First-principles data

Within r²SCAN+rVV10, W (110)/ZrO2 (001) (tetragonal zirconia structure) (remark: this method failed a lab check: a work of adhesion's change between two substrates) is found to have a work of interfacial separation per unit area of 2.13 J/m², an interfacial work of adhesion (bounded above by 2γ of the metal) of 2.13 J/m² and a contact angle θ of 117 °. S_Si substitutional impurity at the TiN(001)∥Si(001) interface (areal density 1.35 × 10¹⁴ cm⁻²) was studied in r2SCAN (remark: a lone dopant may differ; an idealized interface; this method failed its lab check), where its ΔE_seg (bulk Si → interface) equals -3.21 eV and its change in the conduction-band Schottky barrier with dopant segregation (doped − undoped) equals 0.04 eV.